Simulation summary

* α-cristobalite SiO2(101) terminated by 4.9 non-geminal single silanol groups per nm², reaction O-Mn(iPr-amd)* + H2 → O-MnH* + HiPr-amd (co-reactant's ligand exchange; following O-H* + Mn(iPr-amd)2 → O-Mn(iPr-amd)* + HiPr-amd; the grafted Mn is bonded to one O and one OH of the surface; iPr-amd = N,N'-diisopropylacetamidinato), 1.63 nm² slab cell: r2SCAN+rVV10 (remark: not checked against measurements) adsorption energy before reaction (negative if bound) -0.08 eV, E(separated products) − E(separated reactants) 1.52 eV, E_rxn with the gaseous product still adsorbed, relative to the separated reactants 0.06 eV, energy needed to release the adsorbed product into the gas phase 1.45 eV